First-principles data

Pt_Si–H complex near the SiO2/Si(001) interface (model 3), in the silicon, 3.4 Å away from interface 1 by DFT (r2SCAN) (remark: one site in one model; the passivant doesn't stay bonded at the defect; not checked against measurements) => E_bind of H (isolated-atom reference, positive = stable against loss of the atom), same charge 0 with and without the atom 2.27 eV
N on O's site with added H near the interface of amorphous HfO2 on amorphous In2O3, 0.6 Å into the amorphous In2O3 from interface 1 by HISS (remark: one site in one model; not checked against measurements) => E_bind of H (isolated-atom reference, positive = stable against loss of the atom), same charge 0 with and without the atom 4.62 eV, energy released on binding a free H atom, with the Fermi level at the conduction-band minimum of amorphous In2O3 4.44 eV
Al replacing Ga, plus added H, near the interface of an amorphous Al2O3 layer on amorphous InGaZnO4, d_int = 2.6 Å (in a-InGaZnO4, from interface #2) by HISS (remark: one site in one model; not checked against measurements) => energy gain on capture of a free H atom (positive if bound), Fermi level at the a-InGaZnO4 valence band maximum 6.44 eV, binding energy of H relative to a free H atom (positive if bound), Fermi level at midgap of amorphous InGaZnO4 4.66 eV, energy released on binding a free H atom, with the Fermi level at the conduction-band minimum of amorphous InGaZnO4 2.88 eV
Ge on Ga's site with added H near the interface of Al2O3 on GaN(0001), 3.5 Å inside GaN from interface 1, Al2O3/GaN on the (0001) Ga face by HISS (remark: one site in one model; not checked against measurements) => E_bind of H (isolated-atom reference, positive = stable against loss of the atom), same charge +1 with and without the atom -0.33 eV, hydrogen binding energy referenced to the isolated atom in the n-type limit (Fermi energy at the CBM of GaN, positive if favorable) 1.62 eV
near-interface V_N–H defect in the SiO2/GaN(1-100) stack, d_int = 0.5 Å (in GaN, from interface #1) by hybrid DFT (HSE06) (remark: one site in one model; includes a wider rearrangement of the stack; its depth differs with its charge; not checked against measurements) => E_bind of H (isolated-atom reference, positive = stable against loss of the atom), same charge +2 with and without the atom 3.12 eV, E_bind of H (isolated-atom reference, positive = stable against loss of the atom), same charge +1 with and without the atom 2.06 eV
N on O's site with added H near the interface of amorphous Al2O3 on β-Ga2O3(-201), 3.3 Å inside β-phase Ga2O3 from interface #1 by hybrid DFT (HSE06) (remark: one site in one model; includes a wider rearrangement of the stack; an unsure charge correction; the passivant doesn't stay bonded at the defect; not checked against measurements) => E_bind of H (isolated-atom reference, positive = stable against loss of the atom), same charge +5 with and without the atom 4.09 eV, binding energy (positive if bound) relative to a free H atom (Fermi level at the VBM of β-Ga2O3) 4.43 eV
B on Si's site with added H near the interface of pseudomorphic Si0.75Ge0.25 on Si(001), 3.4 Å into the Si0.75Ge0.25 from interface 1 by hybrid DFT (HSE06) (remark: one site in one model; the passivant doesn't stay bonded at the defect; its rebonding leaves an atom further out short of a bond; not checked against measurements) => E_bind of H (isolated-atom reference, positive = stable against loss of the atom), same charge -1 with and without the atom 0.46 eV
C replacing O, plus added H, near the interface of an amorphous SiO2 layer on amorphous InGaZnO4, d_int = 2.5 Å (in a-InGaZnO4, from interface #2) by hybrid DFT (HSE06) (remark: one site in one model; includes a wider rearrangement of the stack; its depth differs with its charge; not checked against measurements) => E_bind of H (isolated-atom reference, positive = stable against loss of the atom), same charge +1 with and without the atom 3.97 eV, E_bind of H (isolated-atom reference, positive = stable against loss of the atom), same charge 0 with and without the atom 2.93 eV, E_bind of H (isolated-atom reference, positive = stable against loss of the atom), same charge -1 with and without the atom 4.31 eV
oxygen-vacancy–hydrogen complex near the interface of an amorphous HfO2 film on amorphous InGaZnO4, d_int = 2.0 Å (in a-InGaZnO4, from interface #2) by HISS (remark: one site in one model; a nearby site is lower; a lower state of another sort isn't counted; a lower structure may be missing; the passivant doesn't stay bonded at the defect; includes a wider rearrangement of the stack; its depth differs with its charge; not checked against measurements) => energy gain on capture of a free H atom (positive if bound), Fermi level at the a-InGaZnO4 valence band maximum 5.88 eV, binding energy of H relative to a free H atom (positive if bound), Fermi level at midgap of amorphous InGaZnO4 4.11 eV
V_O with added H near the a-HfO2/a-SiO2 interface (model 2), d_int = 0.3 Å (in a-HfO2, from interface #1) by DFT (r2SCAN) (remark: one site in one model; a lower structure may be missing; the passivant doesn't stay bonded at the defect; an unsure charge correction; not checked against measurements) => energy gain on capture of a free H atom (positive if bound), Fermi level at the a-HfO2 valence band maximum 4.16 eV
Si on Ga's site with added H near the interface of Si3N4 on the polar faces of Al0.25Ga0.75N, site in Al0.25Ga0.75N, distance to interface 1 = 3.2 Å, Al0.25Ga0.75N(0001) metal face next to Si3N4 by HISS (remark: one site in one model; the passivant doesn't stay bonded at the defect; not checked against measurements) => E_b vs. free H atom (E_F = E_V of Al0.25Ga0.75N, positive when bound) 3.97 eV, H removal energy referenced to the free atom at E_F = (E_c + E_v)/2 of Al0.25Ga0.75N (positive if bound) 1.67 eV
•N≡Ga3 dangling bond with an added H, near the interface of Si3N4 on polar-face GaN, 1.0 Å inside GaN from interface 2, Si3N4/GaN on the (000-1) N face by hybrid DFT (HSE06) (remark: one site in one model; the defect moves or rebonds away from this site; its rebonding leaves an atom further out short of a bond; a lower structure may be missing; a form with H as a separate proton is probably lower; not checked against measurements) => E_b vs. free H atom (E_F = E_V of GaN, positive when bound) 2.37 eV
P_Si–H complex near the interface of HfO2/SiO2 on Si0.75Ge0.25(001) strained to Si, 7.3 Å deep in Si0.75Ge0.25, from interface 1 at its top (001) face bordering SiO2 by hybrid DFT (HSE06) (remark: one site in one model; not checked against measurements) => E_bind of H (isolated-atom reference, positive = stable against loss of the atom), same charge +1 with and without the atom 0.59 eV
N on C's site with added H near the interface of nitrided SiO2 on the polar faces of 4H-SiC, 1.4 Å into the 4H-SiC from interface 1, the Si face, (0001), of 4H-SiC against nitrided SiO2 by HISS (remark: one site in one model; not checked against measurements) => E_bind of H (isolated-atom reference, positive = stable against loss of the atom), same charge 0 with and without the atom 2.43 eV, E_bind of H (isolated-atom reference, positive = stable against loss of the atom), same charge -1 with and without the atom 2.21 eV, hydrogen binding energy referenced to the isolated atom in the n-type limit (Fermi energy at the CBM of 4H-SiC, positive if favorable) 2.21 eV
Si dangling bond backed by N_2O, with added H, in the interface region of Si2N2O on a Si(001) substrate, d_int = 3.4 Å (in a-Si2N2O, from interface #2) by DFT (r2SCAN) (remark: one site in one model; a lower structure may be missing; not checked against measurements) => binding energy relative to an isolated H atom with the Fermi level at Si midgap (positive = bound) 2.72 eV, binding energy referenced to a single H atom in vacuum (n-type limit with E_F at the Si CBM, positive for exothermic binding) 3.10 eV
oxygen-vacancy–hydrogen complex near the interface of an amorphous ZrO2 film on amorphous Al2O3, d_int = 0.6 Å (in a-ZrO2, from interface #1) by DFT (r2SCAN) (remark: one site in one model; a lower structure may be missing; the passivant doesn't stay bonded at the defect; includes a wider rearrangement of the stack; its depth differs with its charge; not checked against measurements) => E_bind of H (isolated-atom reference, positive = stable against loss of the atom), same charge +2 with and without the atom 1.21 eV
H at an O vacancy near the interface of SiO2 with Si-strained Si0.75Ge0.25(110), d_int = 0.3 Å (in a-SiO2, from interface #1) by DFT (r2SCAN) (remark: one site in one model; not checked against measurements) => E_bind of H (isolated-atom reference, positive = stable against loss of the atom), same charge 0 with and without the atom 1.61 eV, E_b vs. free H atom (E_F = E_V of Si0.75Ge0.25, positive when bound) 1.75 eV, H removal energy referenced to the free atom at E_F = (E_c + E_v)/2 of Si0.75Ge0.25 (positive if bound) 1.61 eV, hydrogen binding energy referenced to the isolated atom in the n-type limit (Fermi energy at the CBM of Si0.75Ge0.25, positive if favorable) 1.61 eV
substitutional N on the Si site with added H near the HfO2/Si(001) interface, depth 2.1 Å in the Si, upper (001) face against HfO2, interface 1 by hybrid DFT (HSE06) (remark: one site in one model; its depth differs with its charge; not checked against measurements) => E_bind of H (isolated-atom reference, positive = stable against loss of the atom), same charge +1 with and without the atom 2.64 eV, energy required to remove H as a free atom with E_F at the top of the Si valence band 3.35 eV
near-interface Si DB (three Si back bonds) with extra H in HfSiO4/Si(001), depth 0.7 Å in the Si, upper (001) face against HfSiO4, interface 1 by DFT (r2SCAN) (remark: one site in one model; a lower structure may be missing; the same calculation in HSE06 missed its lab check) => E_bind of H (isolated-atom reference, positive = stable against loss of the atom), same charge 0 with and without the atom 3.43 eV, energy required to remove H as a free atom with E_F at the top of the Si valence band 3.43 eV, binding energy relative to an isolated H atom with the Fermi level at Si midgap (positive = bound) 3.43 eV, binding energy referenced to a single H atom in vacuum (n-type limit with E_F at the Si CBM, positive for exothermic binding) 3.34 eV
Ga dangling bond with three N back-bonds plus an added H atom near the interface between Al2O3 and Al0.25Ga0.75N(0001), 0.8 Å inside Al0.25Ga0.75N from interface 1, Al2O3/Al0.25Ga0.75N on the (0001) Ga face by hybrid DFT (HSE06) (remark: one site in one model; a lower structure may be missing; the passivant doesn't stay bonded at the defect; the defect moves or rebonds away from this site; its depth differs with its charge; not checked against measurements) => E_bind of H (isolated-atom reference, positive = stable against loss of the atom), same charge +1 with and without the atom 0.98 eV
substitutional P on the Ge site with added H near the GeO2/Ge(001) interface, in the germanium, 3.6 Å away from interface 1 by DFT (r2SCAN) (remark: one site in one model; not checked against measurements) => E_bind of H (isolated-atom reference, positive = stable against loss of the atom), same charge +1 with and without the atom 1.26 eV, E_bind of H (isolated-atom reference, positive = stable against loss of the atom), same charge 0 with and without the atom 1.95 eV, energy required to remove H as a free atom with E_F at the top of the Ge valence band 1.60 eV, binding energy relative to an isolated H atom with the Fermi level at Ge midgap (positive = bound) 1.73 eV, binding energy referenced to a single H atom in vacuum (n-type limit with E_F at the Ge CBM, positive for exothermic binding) 1.86 eV
N replacing O, plus added H, near the interface of an amorphous HfO2 layer on amorphous InGa3Zn2O8, d_int = 0.6 Å (in a-InGa3Zn2O8, from interface #1) by HISS (remark: one site in one model; not checked against measurements) => E_bind of H (isolated-atom reference, positive = stable against loss of the atom), same charge 0 with and without the atom 4.55 eV, energy released on binding a free H atom, with the Fermi level at the conduction-band minimum of amorphous InGa3Zn2O8 3.84 eV
H-decorated As vacancy near the Al2O3 interface on the As-terminated In0.5Ga0.5As(001) surface, d = 1.1 Å into In0.5Ga0.5As, interface 1: upper As-term. In0.5Ga0.5As(001)/Al2O3 by HISS (remark: one site in one model; not checked against measurements) => E_bind of H (isolated-atom reference, positive = stable against loss of the atom), same charge +2 with and without the atom 3.28 eV, E_bind of H (isolated-atom reference, positive = stable against loss of the atom), same charge +1 with and without the atom 2.43 eV, E_b vs. free H atom (E_F = E_V of In0.5Ga0.5As, positive when bound) 2.61 eV, H removal energy referenced to the free atom at E_F = (E_c + E_v)/2 of In0.5Ga0.5As (positive if bound) 2.97 eV, hydrogen binding energy referenced to the isolated atom in the n-type limit (Fermi energy at the CBM of In0.5Ga0.5As, positive if favorable) 2.55 eV
Sn on Ga's site with added H near the interface of amorphous SiO2 on β-Ga2O3(-201), 2.6 Å inside β-phase Ga2O3 from interface #1 by hybrid DFT (HSE06) (remark: one site in one model; includes a wider rearrangement of the stack; not checked against measurements) => binding energy (positive if bound) relative to a free H atom (Fermi level at the CBM of β-Ga2O3) 1.93 eV